Simulation summary

Within rev-vdW-DF2//r2SCAN+rVV10, SiMe2(NMe2)2 adsorbed on bare β-Si3N4(0001) (coverage 0.67 per nm², reacted: split into SiC6H17N2 (on N and Si) and H (on N), 1 C-H bond opened) (remark: not checked against measurements; the surface is metastable, as it has a lower form; other products may be lower) is found to have a reactive adsorption energy relative to the gas-phase molecule (negative = exothermic) of -4.99 eV.